reaction Ru(EtCp)(dmpd)* → Ru(EtCp)* + dmpd* on Ru(10-15) precovered with 1.2 (EtCp) per nm², 1.69 nm² cell, dmpd: 2,4-dimethylpentadienyl | rev-vdW-DF2 (remark: this method missed its lab check on clean surfaces' barriers) | activation barrier from the adsorbed reactant 0.08 eV | energy of the transition state relative to the gas-phase reactant -3.69 eV
breakdown of surface-bound CCHCHCC to adsorbed CHCHC and C2 fragments on (010)-oriented ScSi (Sc/Si surface termination, unit cell edges c < a < b) | RPBE//rev-vdW-DF2 | activation barrier from the adsorbed reactant 1.00 eV
reaction RuF* → Ru* + F* on Ru/Si-terminated CsCl-type RuSi(110) precovered with 4.1 F per nm², 0.97 nm² of surface per periodic cell | rev-vdW-DF2 (remark: this method missed its lab check on clean surfaces' barriers; the surface itself rearranges) | activation barrier from the adsorbed reactant 0.90 eV | reverse activation barrier from the separately adsorbed products 0.69 eV | energy of the transition state less that on the clean surface, both relative to the gas 0.04 eV
dissociation of adsorbed Hf(N(CH$_3$)$_2$)3 into adsorbed Hf(N(CH$_3$)$_2$)2 and N(CH$_3$)$_2$ on Hf/N-terminated HfN(100) | optB88-vdW//rev-vdW-DF2 (remark: the same calculation in rev-vdW-DF2 missed its lab check) | activation barrier from the adsorbed reactant 1.04 eV
elementary step Si$_2$H$_6$* → SiH$_3$SiH$_2$* + H* on CoSi(100) (Co/Si termination, PF$_3$ precoverage 4.3 nm⁻²), 1.17 nm² of surface per periodic cell | optB88-vdW//rev-vdW-DF2 (remark: the same calculation in rev-vdW-DF2 missed its lab check on clean surfaces' barriers) | activation barrier from the adsorbed reactant 0.24 eV | reverse activation barrier from the separately adsorbed products 0.03 eV | energy of the transition state relative to the gas-phase reactant -0.94 eV | energy of the transition state less that on the clean surface, both relative to the gas 0.89 eV
decomposition Mo((CH$_3$)$_3$CN)2(N(CH$_3$)$_2$)2(a) → Mo(CH$_3$C(CH$_2$)(CH$_3$)N)((CH$_3$)$_3$CN)(N(CH$_3$)$_2$)2(a) + H(a) on pre-covered Mo(110), 9.1 CO nm⁻², 1.75 nm² of surface per periodic cell | optB88-vdW//rev-vdW-DF2 (remark: the same calculation in rev-vdW-DF2 missed its lab check on clean surfaces' barriers; the barrier may be far too high, as the path may not begin at the reactant's lowest pose) | activation barrier from the adsorbed reactant 1.67 eV | energy of the transition state relative to the gas-phase reactant 0.24 eV
elementary step Si$_3$H$_8$* → SiH$_3$SiH$_2$* + SiH$_3$* on NiSi(111) (Ni/Si termination) precovered with 1.9 acetylacetonate per nm², 1.54 nm² cell, acac: acetylacetonate | RPBE//rev-vdW-DF2 (remark: an adsorbed state may be short-lived; the surface itself rearranges; only an estimate, as no saddle converged; the reactant is unbound in this method, so this means little) | activation barrier from the adsorbed reactant 1.56 eV
H loss from Ti(CH$_3$)Cl$_3$* to give Ti(CH$_2$)Cl$_3$* and H* on the Si-terminated (111) facet of C54-type TiSi$_2$ already carrying 8.8 Si adatoms per nm², 1.36 nm² of surface per periodic cell | rev-vdW-DF2 (remark: this method missed its lab check on clean surfaces' barriers; only an estimate, as no saddle converged) | activation barrier from the adsorbed reactant 0.88 eV | energy of the transition state relative to the gas-phase reactant 0.39 eV